First-principles data

CH3N3O2S (P-1), at 0.5 GPa / rVV10 / lowest ω_opt(Γ) (< 0 if imaginary) 53.11 1/cm
Sn₄Co₃ (R3̄m, rhombohedral) / PBEsol / lowest ω_opt(Γ) (< 0 if imaginary) 79.45 1/cm
indium monoselenide, sheet / r2SCAN / lowest ω_opt(Γ) (< 0 if imaginary) 38.89 1/cm
MgS₂ (Pa3̄, cubic) / PBEsol / lowest ω_opt(Γ) (< 0 if imaginary) 113.4 1/cm / direction-averaged optical dielectric constant 5.882 / directionally averaged long-wavelength refractive index 2.425 / birefringence n∥ − n⊥ relative to the optic axis 0.000
AlAuS₂ (P4₂/m, tetragonal) / PBEsol (remark: doubtful: it relaxed to a cell whose proportions differ from the given one's by over 8%) / lowest ω_opt(Γ) (< 0 if imaginary) 49.18 1/cm / direction-averaged optical dielectric constant 4.889 / directionally averaged long-wavelength refractive index 2.211 / birefringence n∥ − n⊥ relative to the optic axis 0.051
Pd₂Co₅Fe₃ (P3m1, trigonal) / PET-OMat-S (machine-learned potential) / lowest ω_opt(Γ) (< 0 if imaginary) 27.33 1/cm
cadmium metastannate (R32, rhombohedral) / PBEsol / lowest ω_opt(Γ) (< 0 if imaginary) 80.16 1/cm
HfK₂Cs₂S₄ (C222, orthorhombic) / PET-MAD-S 1.6 (machine-learned potential) / lowest ω_opt(Γ) (< 0 if imaginary) -26.60 1/cm
HfScP (P4/nmm, tetragonal) / PET-OMAD-S (machine-learned potential) / lowest ω_opt(Γ) (< 0 if imaginary) 131.9 1/cm
Pd₂CoIrSc₄ (R3̄m, rhombohedral) / MACE-MPA-0 (machine-learned potential) / lowest ω_opt(Γ) (< 0 if imaginary) 83.55 1/cm
Sn₄Zr₄TiHf (P4/m, tetragonal) / PBEsol / lowest ω_opt(Γ) (< 0 if imaginary) 73.21 1/cm
Sn₃Cu₈ (C2/m, monoclinic) / r2SCAN / lowest ω_opt(Γ) (< 0 if imaginary) 57.75 1/cm
C₄HClN₂S₂ (P2₁/c, monoclinic), under 0.5 GPa / HSE06+D3(BJ) / lowest ω_opt(Γ) (< 0 if imaginary) 28.19 1/cm
Bi₂ZnZr₆ (P6̄2m, hexagonal) / HSE06 / lowest ω_opt(Γ) (< 0 if imaginary) 86.36 1/cm
CdSn₄S₄Te (I4/m, tetragonal) / SevenNet-l3i5 (machine-learned potential) / lowest ω_opt(Γ) (< 0 if imaginary) -87.48 1/cm
Nb₆PbSe₁₆ (Amm2, orthorhombic) / SevenNet-l3i5 (machine-learned potential) / lowest ω_opt(Γ) (< 0 if imaginary) -40.17 1/cm
SnPt₂Pu₂ (P4/mbm, tetragonal) / PBEsol / lowest ω_opt(Γ) (< 0 if imaginary) 53.61 1/cm
Sn₆Cu₃La₂ (I4mm, tetragonal) / PET-OMat-S (machine-learned potential) / lowest ω_opt(Γ) (< 0 if imaginary) 16.78 1/cm
Zn₃Mg₃Se₅Te (P3m1, trigonal) / PBEsol / lowest ω_opt(Γ) (< 0 if imaginary) 19.40 1/cm
SnCu₂SbBi₂ (Cm, monoclinic) / PBEsol / lowest ω_opt(Γ) (< 0 if imaginary) 45.03 1/cm
rubidium perrhenate (I4₁/a, tetragonal), under biaxial strain of +2% in the (100) plane / PBEsol / lowest ω_opt(Γ) (< 0 if imaginary) 39.69 1/cm / direction-averaged optical dielectric constant 2.637 / directionally averaged long-wavelength refractive index 1.624
ZnCuO₂ (Pmmn, orthorhombic) / MACE-MPA-0 (machine-learned potential) / lowest ω_opt(Γ) (< 0 if imaginary) -133.1 1/cm
C₁₀H₁₀Cl₂ZnN₆O₂ (P1̄, triclinic) / rVV10 / lowest ω_opt(Γ) (< 0 if imaginary) 30.71 1/cm
SnSc₂Sb (Cmcm, orthorhombic) / MACE-MPA-0 (machine-learned potential) / lowest ω_opt(Γ) (< 0 if imaginary) 42.21 1/cm
Sc2OsCu (P4/mmm) / PBEsol / lowest ω_opt(Γ) (< 0 if imaginary) 122.5 1/cm
Zn₂Mn₃Y₃N₂ (R3̄m, rhombohedral) / PET-OMat-S (machine-learned potential) / lowest ω_opt(Γ) (< 0 if imaginary) -59.03 1/cm
FePd (R-3m) / EAM (force field) / lowest ω_opt(Γ) (< 0 if imaginary) 106.4 1/cm
Cu3TaS3Te (R3m) / MACE-MPA-0 (machine-learned potential) / lowest ω_opt(Γ) (< 0 if imaginary) 71.23 1/cm
CoNi3Cu4 (Cmm2) / MACE-MPA-0 (machine-learned potential) / lowest ω_opt(Γ) (< 0 if imaginary) 118.2 1/cm
CoBa₄ (Pm3̄m, cubic) / HSE06 / lowest ω_opt(Γ) (< 0 if imaginary) 36.15 1/cm
Zn₂SiSe₄ (I4̄2d, tetragonal) / SevenNet-0 (machine-learned potential) / lowest ω_opt(Γ) (< 0 if imaginary) 45.34 1/cm
Zn₃Li₄ (R3̄m, rhombohedral), relaxed from C2/m / PET-OMAD-S (machine-learned potential) / lowest ω_opt(Γ) (< 0 if imaginary) 94.19 1/cm